{"compound": "NiAs-type cobalt monoantimonide", "space_group": "P6_3/mmc, #194", "method": "r2SCAN+rVV10", "remark": "metallic, and in good metals electrons carry most of the heat", "r²SCAN Wiedemann-Franz electronic thermal conductivity κel at 300 K [W/(m·K)]": 73.00, "Debye-averaged speed of sound [km/s]": 3.25, "highest acoustic velocity v_max over all propagation directions [km/s]": 5.54, "slowest speed of sound in any crystal direction [km/s]": 2.52, "polycrystalline acoustic impedance [MRayl]": 48.5, "minimum lattice thermal conductivity at 300 K (Cahill model) [W/(m·K)]": 0.87}
{"compound": "tetragonal BaAuPb3", "space_group": "I4mm, #107", "method": "r2SCAN", "remark": "metallic, and in good metals electrons carry most of the heat", "carrier thermal conductivity at 300 K according to the Wiedemann–Franz law [W/(m·K)]": 24.00, "Debye-averaged speed of sound [km/s]": 1.11, "highest acoustic velocity v_max over all propagation directions [km/s]": 2.52, "slowest speed of sound in any crystal direction [km/s]": 0.72, "polycrystalline acoustic impedance [MRayl]": 24.1, "minimum lattice thermal conductivity at 300 K (Cahill model) [W/(m·K)]": 0.24}